Calculated properties

Task: estimate the PET-MAD-S 1.6 (machine-learned potential) result for HgZn3S2Se2 (Pm).
Answer: ΔHf -0.7 eV per atom

Q: What does HISS give for antifluorite Mg2C?
A: The calculated band gap Eg is 1.8 eV.